Compound & System & Theory & Remark & Result \\
\hline
polar orthorhombic (Pca21) HfO2 with Lu on 12.5% of the cation sites and Ta on 12.5% of the cation sites & stress-free, one quasi-random Hf24Lu4Ta4O64 cell, uniform polarization reversal through the tetragonal structure & r²SCAN+rVV10 & not checked against measurements & ferroelectric switching barrier 69.8 meV per formula unit; total energy change on polarization reversal with the dopant configuration frozen -1.4 meV per formula unit; ½ΔP on switching, c-axis component 54.1 μC cm⁻² \\
polar orthorhombic (Pca21) Hf$_{0.75}$Zr$_{0.25}$O$_2$ & zero stress, one Hf$_{24}$Zr$_8$O$_{64}$ SQS supercell, coherent switching, oxygen moving across the cation planes, Pbcm pathway & LDA & not checked against measurements & ferroelectric switching barrier 157.1 meV per formula unit; ½ΔP on switching, c-axis component 67.1 μC cm⁻² \\
vacancy-compensated Ba-doped Pca2₁ ZrO$_2$, Ba on 3.12% of cation sites and vacancies on 1.56% of O sites & biaxially strained (-1%) (001) film, single Zr$_{31}$BaO$_{63}$ SQS, coherent polarization reversal, O-crossing path through Pbcm (cation planes traversed) & r²SCAN+rVV10 & not checked against measurements & ferroelectric switching barrier 123.2 meV per formula unit; total energy change on polarization reversal with the dopant configuration frozen -0.1 meV per formula unit; ½ΔP on switching, c-axis component 62.0 μC cm⁻² \\
vacancy-compensated Y-doped Pca2₁ Hf$_{0.5}$Zr$_{0.5}$O$_2$, Y on 6.25% of cation sites and vacancies on 1.56% of O sites & (111) film with ε$_{xx}$ = ε$_{yy}$ = -3% in the film plane, one Hf$_{15}$Zr$_{15}$Y$_2$O$_{63}$ SQS supercell, all polar units switched together via the tetragonal phase & r²SCAN+rVV10 & not checked against measurements & ferroelectric switching barrier 35.1 meV per formula unit; total energy change on polarization reversal with the dopant configuration frozen 20.6 meV per formula unit; ½ΔP on switching, c-axis component 52.3 μC cm⁻²; out-of-plane component of the spontaneous polarization (P$_s$) 31.5 μC cm⁻² \\
wurtzite Al0.75Sc0.25N with Y on 8.33% of the cation sites & (0001) film at 0% biaxial strain, one quasi-random Al32Sc12Y4N48 cell, uniform polarization reversal through the layered hexagonal structure & LDA & not checked against measurements & ferroelectric switching barrier 228.8 meV per formula unit; total energy change on polarization reversal with the dopant configuration frozen 13.7 meV per formula unit \\
wurtzite-type Al$_{0.75}$Sc$_{0.25}$N containing Si at 12.5% of cation sites and charge-balancing cation vacancies at 4.17% of cation sites & stress-free, single Al$_{28}$Sc$_{12}$Si$_6$N$_{48}$ special quasirandom structure, collective polarization reversal through the hexagonal-BN-like intermediate & r²SCAN & not checked against measurements & ferroelectric switching barrier 189.4 meV per formula unit; total energy change on polarization reversal with the dopant configuration frozen 23.8 meV per formula unit; ½ΔP on switching, c-axis component 115.0 μC cm⁻² \\
polar orthorhombic (Pca21) HfO2 with Gd on 6.25% of the cation sites, Sc on 6.25% of the cation sites and compensating vacancies on 3.12% of the O sites & stress-free, one quasi-random Hf28Gd2Sc2O62 cell, uniform polarization reversal with the polar and spacer layers swapping roles & PBEsol & not checked against measurements & ferroelectric switching barrier 43.1 meV per formula unit; total energy change on polarization reversal with the dopant configuration frozen 17.2 meV per formula unit; ½ΔP on switching, c-axis component 45.1 μC cm⁻² \\
vacancy-compensated Ba-doped Pca2₁ HfO$_2$, Ba on 3.12% of cation sites and vacancies on 1.56% of O sites & uniform switching with polar-spacer interchange, (111) film, ε$_{biax}$ = +2%, one quasirandom Hf$_{31}$BaO$_{63}$ cell & HSE06 on r²SCAN+rVV10 geometries & not checked against measurements; may be too low, as this method's own top may lie elsewhere & ferroelectric switching barrier 35.5 meV per formula unit \\
wurtzite-type Zn$_{0.67}$Mg$_{0.33}$O containing Ga at 12.5% of cation sites and charge-balancing cation vacancies at 6.25% of cation sites & zero stress, single Zn$_{23}$Mg$_{16}$Ga$_6$O$_{48}$ SQS, lowest-energy unconstrained switching path found, 48 f.u. reversed & PBEsol & not checked against measurements & ferroelectric switching barrier 14.9 meV per formula unit \\
polar Pca2₁ phase of ZrO$_2$ with 6.25 cat.% Ti & biaxially strained (+1%) (001) film, single Zr$_{30}$Ti$_2$O$_{64}$ SQS, coherent polarization reversal, O-crossing path through Pbcm (cation planes traversed) & LDA & not checked against measurements & ferroelectric switching barrier 120.4 meV per formula unit; total energy change on polarization reversal with the dopant configuration frozen 0.2 meV per formula unit; ½ΔP on switching, c-axis component 68.3 μC cm⁻² \\
wurtzite GaN with 16.7% Gd on the cation sublattice & (0001) film, +1% biaxial strain, one Ga$_{40}$Gd$_8$N$_{48}$ SQS, lowest-barrier unconstrained switching path found, 48 f.u. & LDA & not checked against measurements & ferroelectric switching barrier 86.9 meV per formula unit \\
polar orthorhombic HfO$_2$ (space group Pca2_1) with 6.25% of the cations replaced by Ta and 3.12% of the anions replaced by N & cell relaxed to zero stress, single Hf$_{30}$Ta$_2$O$_{62}$N$_2$ SQS, all units switched together via the tetragonal structure & PBEsol & not checked against measurements; the tetragonal structure is distorted & ferroelectric switching barrier 78.5 meV per formula unit; total energy change on polarization reversal with the dopant configuration frozen -1.2 meV per formula unit; ½ΔP on switching, c-axis component 54.2 μC cm⁻² \\